Q: What does PET-MAD-S 1.6 (machine-learned potential) give for the (112̄0) face of Mg₂PCl (P3m1) (7.9 Å thick film)?
A: The surface energy per unit area is 0.68 J/m2.

Q: What does PBEsol give for the (100) face of IrRu (C2/m) (17.5 Å thick film)?
A: The surface energy per unit area is 2.80 J/m2.

Task: estimate the PBE+D3 result for the (110) face of gallium antimonide (GaSb) (8.8 Å thick film) (remark: doubtful: it includes the strain energy of another functional's geometry).
Answer: surface energy per unit area 0.61 J/m2

Q: What does PBEsol give for the (10-10) surface of NiCu2Al3 (P-3m1) (14.3 Å film)?
A: The surface energy per unit area is 1.54 J/m2.

Task: estimate the PBE result for the (010) surface of SiCO4 (Cc) (11.7 Å film).
Answer: surface energy per unit area 0.51 J/m2

Q: What does PET-MAD-S 1.6 (machine-learned potential) give for the (0001) face of Sn₂Hf (P6₂22) (7.6 Å thick film)?
A: The surface energy per unit area is 1.32 J/m2.

Task: estimate the SCAN result for the (110) face of rock-salt barium selenide (13.9 Å thick film) (remark: doubtful: it includes the strain energy of another functional's geometry).
Answer: surface energy per unit area 0.68 J/m2

Q: What does EAM (force field) give for the (100) face of CuAl₂ (C2/m) (6.7 Å thick film)?
A: The surface energy per unit area is 1.26 J/m2.